First-principles data

r2SCAN+rVV10 run on initially bare Ge(100), with buckled dimers (p(2×2)), after adsorbing 1.6 HF per nm², 1.28 nm² cell (remark: from a provisional projection) finished: mean F-Ge ICOHP (added F bonded to 1 Ge) = -6.74 eV, mean F-Ge bond order ICOBI (added F bonded to 1 Ge) = 0.66
r2SCAN + Landauer transport run on the CsCl-type RuSi(110) / 6.7 O atoms per nm² / CsCl-type RuSi(110) junction, listed from the bottom up, close-packed rows parallel (remark: this method missed its lab check on sharp joins of pure metals; an idealized interface; a lower structure may exist) finished: specific resistance = 7.16 fΩ m², mean electron reflection probability = 75.5 %, Landauer conductance per area = 0.1053 ×10¹⁵ S/m²
r2SCAN+rVV10 run on layered hexagonal GaN doped with 50 cat% Sc, held flat, no applied stress, one SQS realization with cell contents Ga24Sc24N48 finished: effective coordination number of Ga = 4.2, mean bond length of Ga = 2.022 Å, effective coordination number of Sc = 4.8, mean bond length of Sc = 2.137 Å, effective coordination number of N = 4.5, mean bond length of N = 2.077 Å
PBEsol ΔSCF on r2SCAN geometries run on CuAu-I ordered As2GaIn, Zn-on-Ga substitution, In and Ga in alternate (001) planes (the real alloy is mostly random), charge -1, atom: Ga with 4 As at 2.44 to 2.49 Å, 4.2 Å from the defect (remark: such values missed their lab check, which had only other elements; one k-point can split like atoms by about 0.3 eV) finished: core-level Ga 2p binding-energy shift (relative to the perfect crystal) = -0.25 eV
DFT-r2SCAN run on NTi (Fm-3m, No. 225), self-supporting film (orientation (110), thickness 1.2 nm), 8 monolayers, 300 K, transport along [1-10] (remark: not checked against measurements) finished: ballistic conductance per width = 11.9 G₀/nm, ballistic conductance per cross-sectional area = 0.771 ×10¹⁵ S/m², ratio to the bulk's ballistic conductance per area = 0.614, ratio to the bulk's conductivity (at the same constant relaxation time) = 0.326
DFT-r2SCAN run on O vacancy occupied by a single H atom in amorphous In-Ga-Zn-O (In:Ga:Zn = 1:1:2), averaged over sites (remark: a learned potential made the glass; not checked against measurements) finished: lowest single-hop barrier (charge +1, from H on metal to a hydroxyl) = 1.16 eV, lowest single-hop barrier (charge +1, H moves among the metals) = 1.72 eV
r2SCAN+rVV10 run on Si4O5N2 with an amorphous structure, one triplet O2 molecule, most favorable site in one cell, center to nearest glass atom 2.69 Å before insertion, shortest contact after insertion 2.77 Å for O–O, no thermal motion (remark: a learned potential made the glass; the search can miss sites where the gas takes an electron or reacts) finished: harmonic wavenumber of the guest with the glass held still (highest mode) = 1630 cm-1, harmonic wavenumber of the guest with the glass held still (2nd highest mode) = 180 cm-1, harmonic wavenumber of the guest with the glass held still (3rd highest mode) = 170 cm-1, harmonic wavenumber of the guest with the glass held still (4th highest mode) = 100 cm-1, harmonic wavenumber of the guest with the glass held still (5th highest mode) = 90 cm-1, harmonic wavenumber of the guest with the glass held still (6th highest mode) = 40 cm-1
ωB97M-V/SMD//B3LYP-D4 run on transition state in the aqueous cleavage of the Si-C bond of Si(OH)2F-CH3 (a cluster model of a low-k organosilicate) by HF2⁻, 3 further explicit waters, etchant at 1 mol/L, direct path with no adduct; at this point: Si-F forms, Si-C breaks and H transfer finished: Si-C Wiberg bond order (bond to the leaving group) = 0.42, intrinsic atomic orbital charge on the central Si = 1.93 e, intrinsic atomic orbital charge on the leaving C = -0.88 e, Si-F Wiberg bond order (forming bond) = 0.50